Calculations on the (100) surface of HfTaNb (I4mm) (5.0 Å film) with HISS (remark: doubtful: it includes the strain energy of another functional's geometry) yield an E_surf of 2.16 J/m2. Calculations on the (10-10) face of Sc2Hf3N4 (P-3m1) (8.3 Å film) with r2SCAN yield an average nearest-neighbor distance of 2.135 Å, a film thickness measured between the outermost atomic centers of 7.089 Å and a minimum distance between any two atoms of 2.008 Å. With EAM (force field), we obtain for the (11-20) face of Co6PdNi (P3m1) (3.8 Å film) an E_surf of 2.14 J/m2. Calculations on V5Al (Cmmm) with vdW-DF2 yield a volume of 14.3 Å^3/atom. With HSE06, we obtain for a neutral O vacancy (site 1 of 2) in Ba5LaO6 (C2/m) (36-atom cell) a mean density of states in a window of roughly ±0.4 eV centred on E_F of 0.216 states/eV per atom. Calculations on the (010) surface of MgTe (Pmmn) (14.0 Å film) with r2SCAN yield a computed bandgap of 3.04 eV. In the lab, bulk MgTe (phase not stated) shows a band gap of 3.49 eV. Calculations on Bi_{i}^0 in AuCu3Sn2Bi2 (P3m1) (32-atom cell, from the pure elements) with r2SCAN+rVV10 (remark: doubtful: it includes the strain energy of another functional's geometry) yield an E_f of 2.30 eV. With PBEsol, we obtain for Nb_{Co}^0 (site 1 of 2) in TiNbCo6 (P-6m2) (24-atom cell) a mean outward NN displacement Δr around the defect of 0.069 Å and a maximum atomic displacement in the host lattice of 0.189 Å.